First-principles data

With rev-vdW-DF2, we obtain for an ordered monolayer of the aminosilane C16H21NSi (O-H* + R-SiMe2(NMe2) → O-SiMe2R* + HNMe2, R = biphenyl-4-yl) on α-Al2O3(0001) (hydroxylated, 15.3 μ-OH/nm²) (grafting density 3.41 molecules/nm², 2 per simulation cell) (remark: this kind of calculation missed its lab check; such changes were mostly too negative; includes a rearrangement of the surface) a work function shift ΔΦ on coating (vacuum-level step, excluding band bending) of 0.71 eV.